crystal  space group  system  method  strain along the (0001) plane normal [%]
Ru3Ir  P3m1  -1.2% biaxial strain in the (0001) plane  PBEsol  0.645
GaW3C2  P63/mmc  -2.4% biaxial strain in the (0001) plane  r²SCAN  2.558